First-principles data

SiO2/Si(001) interface, mean line of the regular Si atoms inside the Si in a stack
functional: HSE06 ΔSCF
remark: one small model of the interface
E_B(Si 2p) relative to E_VBM(Si), calibrated to one measured peak: 99.15 eV